Simulation summary

formula	space group	system	functional	remark	net magnetic moment [μB/atom]
CuCd2ZnO4	P3m1	-	PW91	-	0.07
PrMnCo	Ima2	+2.4% biaxial strain in the (001) plane	DFT-PBE	doubtful	0.02
cesium sodium cobalt fluoride (Cs2NaCoF6)	Fm-3m, cubic	-1% uniaxial strain along [111]	DFT-PBE	-	0.40
lutetium iron cobalt carbide (Lu2FeCoC2)	Pmmm, orthorhombic	-	DFT-PBEsol	-	0.24
SrFe2P4O14	P-1, triclinic	-1.5% biaxial strain in the (001) plane	rSCAN	not the ground state	0.48
Ca4Cr2O7	Cmce	-	PBE+U	-	0.00
Mn2ZnS3	Immm	+3% uniaxial strain along [001]	DFT (LDA)	not the ground state	1.41
PdCuCoSn intermetallic	Pmm2, orthorhombic	-	DFT-PBEsol	-	0.24
Na3VSb2Cl2	Fmm2, orthorhombic	-	DFT-PBE	-	0.25
Fe2PtPd	Pmmm	on the lattice of Fe2PtNi	RPBE	-	1.64
Rb3NiF5	P4/mbm	-	DFT (r2SCAN)	-	0.22
MnFe2	Fmmm	+4.5% shear strain between [001] and [100]	PW91	-	1.79